| compound | system | theory | remark | C_Q (e²qQ/h) of ¹¹⁵In [MHz] |
|---|---|---|---|---|
| InGaZnO₄ in the amorphous phase | In atom (bonded to 5 O; 2.67 Å from the defect) at an O vacancy (charge 0; the missing O was bonded to 2 In and 1 Ga; nearest metals Ga at 1.7 Å, In at 1.9 Å, In at 2.7 Å, In at 3.5 Å and In at 3.6 Å) | LAK on r2SCAN geometries | such values missed their lab check, which had only other elements; a learned potential made the glass | -296 |